First-principles data

According to PET-OMat-S (machine-learned potential), SnGe2SiS8 [P-4] (remark: without LO-TO splitting) has a top zone-centre optical mode of 512 cm-1.

According to PBEsol, K2Mg3SnP4 [C222, #21] (remark: without LO-TO splitting) has a top zone-centre optical mode of 360 cm-1.